DFT results

Task: estimate the DFT (PBE) result for Cd2Hg2S3Se (P3m1) (+2% (10-10) biaxial strain).
Answer: strain energy 4.595 meV per atom and average in-plane normal stress (+ tensile, − compressive) 1.374 GPa

Task: estimate the DFT-LDA result for PdAu2In2Sb (P-4m2).
Answer: computed electronic band gap 0.0 eV